{"formula": "ordered La₂Te₀.₇₅S₂.₂₅", "sg": "C2", "xc": "DFT-HSE06", "heat of formation [eV per atom]": -2.20}
{"formula": "RuPt₅Pd₄ intermetallic", "sg": "P4/mmm", "xc": "DFT-HSE06", "remark": "doubtful: it includes the strain energy of another functional's geometry", "heat of formation [eV per atom]": -0.03}